[ωB97M-V//ωB97X-D3(BJ)] MoBr2(CO)2 + CO dissociation channel of the isolated MoBr2(CO)3 molecule (remark: not checked against measurements; a ground state's spin is unsure): bond dissociation energy at 0 K = 0.82 eV
[r2SCAN-D4//ωB97X-D3(BJ)] gas-phase dissociation Mo(NtBu)2(NMe2) → Mo(NtBu)2 + NMe2 (remark: not checked against measurements; a ground state's spin is unsure): bond dissociation energy at 0 K = 3.50 eV
[r2SCAN-D4//ωB97X-D3(BJ)] the gas-phase dissociation GeCl2(NEtMe) → GeCl(NEtMe) + Cl (remark: not checked against measurements): bond dissociation energy at 0 K = 2.21 eV
[CCSD(T)//ωB97X-D3(BJ)] gas-phase dissociation AsCl2(SMe) → AsCl2 + SMe (remark: not checked against measurements): bond dissociation energy at 0 K = 2.49 eV
[PBE0-D3(BJ)//ωB97X-D3(BJ)] gas-phase dissociation Mo(EtCp)(CO)2(NO) → Mo(EtCp)(CO)2 + NO (remark: not checked against measurements): bond dissociation energy at 0 K = 3.45 eV
[r2SCAN-D4//ωB97X-D3(BJ)] gas-phase dissociation Sn(CH2tBu)Cl3 → Sn(CH2tBu)Cl2 + Cl (remark: not checked against measurements): bond dissociation energy at 0 K = 3.66 eV
[CCSD(T)//ωB97X-D3(BJ)] gas-phase dissociation SiEtF → SiEt + F (remark: not checked against measurements): bond dissociation energy at 0 K = 6.30 eV
[CCSD(T)//ωB97X-D3(BJ)] the gas-phase dissociation CClBr2I → CClBr2 + I (remark: not checked against measurements): bond dissociation energy at 0 K = 1.64 eV
[PBE0-D3(BJ)//ωB97X-D3(BJ)] gas-phase dissociation AlMe2(NHMe) → AlMe2 + NHMe (remark: not checked against measurements): bond dissociation energy at 0 K = 4.12 eV
[B2GP-PLYP-D3(BJ)//ωB97X-D3(BJ)] gas-phase dissociation Ru(cod)(CO) → Ru(cod) + CO, cod: 1,5-cyclooctadiene (remark: not checked against measurements): bond dissociation energy at 0 K = 1.92 eV
[r2SCAN-D4//ωB97X-D3(BJ)] unimolecular decomposition of CuCl(NH3)(g) to Cu(NH3)(g) and Cl(g) (remark: not checked against measurements): bond dissociation energy at 0 K = 5.01 eV
[PBE0-D3(BJ)//ωB97X-D3(BJ)] unimolecular decomposition of WF4Cl2(g) to WF4Cl(g) and Cl(g) (remark: not checked against measurements): bond dissociation energy at 0 K = 2.96 eV